Calculated properties

With DFT-HSE06, we obtain for the oxygen–hydrogen complex (O_P–Hᵢ) in zinc-blende GaP (F4̄3m) (charge +1, spin 1/2, about Cs symmetry, nucleus: P with 4 Ga at 2.33 to 2.36 Å, 2.33 Å from the atom with the most spin, mean of 2 alike) (remark: this charge is never the stable one) a ∫(ρ↑ − ρ↓) dV over the atom's Voronoi cell of 0.050 electrons, a s-orbital spin population in the atom's PAW sphere of 0.003 electrons, a site-projected net spin of p character (PAW sphere) of 0.019 electrons and a d contribution to the site's PAW-sphere spin magnetisation of 0.004 electrons.

Calculations on heavily silicon-doped AlAs (F-43m, 1.4×10²¹ dopant atoms/cm³ on 6.25% of the arsenic sites) (neutral dopants in a periodic supercell, undoped r2SCAN lattice parameters, without SOC) with HSE06 on r2SCAN geometries (remark: this method missed its lab check) yield a calculated Δ(E_C − E_V) of the pristine host with the same density p of jellium-compensated holes of 0.020 eV, an optical effective mass m*_opt of the dopant-free host with as many holes and a uniform neutralizing background of 0.554 mₑ and a bare plasma energy of the undoped host with the same number of holes in jellium of 1.84 eV.

Calculations on Si₂Cl₆* → SiCl₂SiCl₃* + Cl* on TaSi₂(101̄2), Si-terminated, 6.5 CH₃O nm⁻² precoverage (simulation cell of 1.53 nm² in the surface plane) with harmonic transition-state theory on rev-vdW-DF2 (remark: this method missed its lab check on clean surfaces' barriers; the surface itself rearranges; the barrier may be too low, as DFT didn't follow the whole path; may be too fast, as any rise to the separated fragments isn't counted) yield a base-10 logarithm of the forward reaction rate constant in s⁻¹ at 200 °C of 0.1, a base-10 logarithm of the forward reaction rate constant in s⁻¹ at 300 °C of 2.4, a base-10 logarithm of the forward reaction rate constant in s⁻¹ at 400 °C of 4.0 and a log10 of the reactive sticking probability at 300 °C, assuming no blocking by the layer of -11.6.

Calculations on Hf(NMe2)4 adsorbed on hydroxylated monoclinic ZrO2(001), with 7.5 bridging OH per nm² (coverage 0.93 per nm², intact) with r2SCAN+rVV10 (remark: at best metastable, as a reacted form is lower in r2SCAN+rVV10) yield a min. d(N–Zr), adsorbate N to surface Zr of 2.39 angstrom, a min. d(Hf–O), adsorbate Hf to surface O of 2.16 angstrom, a largest Hf-N bond length change, adsorbed minus free molecule of 0.305 angstrom, a largest C-N bond length change, adsorbed minus free molecule of 0.032 angstrom and a largest C-H bond length change, adsorbed minus free molecule of -0.012 angstrom.

Calculations on CH₃CH₂CH₂CH on η2-CuAl(001) with mixed Al/Cu termination (cell axes ordered b < c < a) with rev-vdW-DF2 (remark: this method missed its lab check) yield a reaction energy of formation from gaseous CH₄ and gaseous H₂ of 2.48 eV.

Calculations on the carbon–fluorine complex (C_O–F_O) in alpha-Al₂O₃ (R3̄c) (charge 0, spin 1/2, about C1 symmetry, nucleus: Al with 5 O at 1.88 to 2.06 Å and 1 C at 1.90 Å, 1.9 Å from the atom with the most spin) with DD-PBE0 on HSE06 geometries (remark: the isotropic part lacks core polarization) yield an isotropic ²⁷Al HFCC of 6.31 MHz and a b(²⁷Al) = (A_∥ − A_iso)/2 of 4.75 MHz.

With B3LYP-D4/C-PCM with 12 explicit outer waters, we obtain for aqueous [Cd(HSO4)(H2O)5]⁺ (octahedral, singlet, ligand bound by 1 sulfuryl O, protonated at sulfuryl O; ligand, in any protonation state: sulfate) an average bond length between Cd and the ligand's sulfuryl O atoms of 2.362 angstrom, a mean Cd–O(aqua) distance of 2.328 angstrom, a total number of HBs donated to the outer solvating waters of 9 and a number of H-bonds accepted by the solute from the outer waters of 4.

Calculations on a Zn atom (neighbours O at 1.85, 1.93 and 2.28 Å; H at 1.64 Å; nearest metal Zn at 2.63 Å; 1.64 Å from the defect) at an O vacancy holding one H (charge -1; as H on metal; the missing O was bonded to 1 In, 1 Ga and 2 Zn; nearest metals Zn at 1.8 Å, Zn at 1.9 Å, Ga at 2.1 Å, In at 2.4 Å and In at 3.4 Å) in non-crystalline In–Ga–Zn oxide with [In]:[Ga]:[Zn] = 2:3:1 with DFT-r2SCAN (remark: not checked against measurements; a learned potential made the glass; metals trap two of the electrons, and in HSE06 such forms are almost never as stable as charge +1; without the cell's charged background, about 0.2 eV higher per unit of positive charge; with the core hole its sign may differ) yield an initial-state ΔBE(Zn 1s) vs. the Zn mean in the defect-free film of 0.85 eV and an initial-state chemical shift of the Zn 1s XPS binding energy from the same atom's defect-free value of 0.86 eV.